Ba2HfZrO6 [Fm-3m] by GGA-PBEsol => atomic volume 14.5 Å³ per atom
WCrO6 [Amm2] by vdW-DF-cx => harmonic average of the effective mass of holes over crystal directions 1.506 m_e
LuBiTa2Se8 [Cm] by GGA-PBE => density 6.539 g/cm^3, avg. NN distance rNN 2.561 Å, a 19.23 Å, unit-cell edge length b 5.131 Å, c-axis lattice parameter 7.095 Å, angle β between the conventional lattice vectors a and c 92.08 degrees
CrZrF6 [Fm-3m] by r²SCAN => net spin moment 0.50 μ_B/atom